Task: estimate the r²SCAN+U result for Ba2BiCoO6 (space group C2).
Answer: formation energy per atom -1.95 eV atom⁻¹

Task: estimate the r²SCAN+U result for TlCuCoWO6 (space group P-1).
Answer: formation energy per atom -1.45 eV atom⁻¹

Q: What does r²SCAN+U give for K2CoPdF6 (space group R32)?
A: The formation energy per atom is -2.41 eV atom⁻¹.

Q: What does GGA-PBE give for Mn2RhIr (space group P4/mmm)?
A: The formation energy per atom is -0.28 eV atom⁻¹.

Task: estimate the r²SCAN result for Sr2BN2F (space group Pnma).
Answer: formation energy per atom -2.04 eV atom⁻¹

Task: estimate the GGA-PBE result for Ba3Mg4Cd2Sb6 (space group P-3m1).
Answer: formation energy per atom -0.72 eV atom⁻¹

Q: What does r²SCAN+D3 give for SrGa2Se4 (strontium selenogallate) (space group Cc)?
A: The formation energy per atom is -1.20 eV atom⁻¹.

Q: What does r²SCAN+U give for VPO4 (space group I-4)?
A: The formation energy per atom is -2.46 eV atom⁻¹.

Task: estimate the r²SCAN result for VRe6B3 (space group P63mc).
Answer: formation energy per atom -0.35 eV atom⁻¹

Task: estimate the r²SCAN result for LiRh2As (space group Fm-3m).
Answer: formation energy per atom -0.57 eV atom⁻¹

Q: What does r²SCAN give for RbEuAu3 (space group Imm2)?
A: The formation energy per atom is -0.47 eV atom⁻¹.

Q: What does r²SCAN+rVV10 give for LiBaVO4 (space group I-4)?
A: The formation energy per atom is -2.91 eV atom⁻¹.

Q: What does r²SCAN give for Ra5SbSe4 (space group C2/m)?
A: The formation energy per atom is -1.98 eV atom⁻¹.

Q: What does GGA-PBE give for La2HfO2N2 (space group I4/mmm)?
A: The formation energy per atom is -2.33 eV atom⁻¹.

Q: What does r²SCAN give for LiV2Cl6 (space group P-31c)?
A: The formation energy per atom is -1.72 eV atom⁻¹.

Q: What does HSE give for CsBePO4 (space group F-43m)?
A: The formation energy per atom is -2.51 eV atom⁻¹.